{"formula": "YSb3Te6", "sg": "P21/m", "xc": "GW (G0W0 from HSE06)", "theoretical Eg [eV]": 0.9}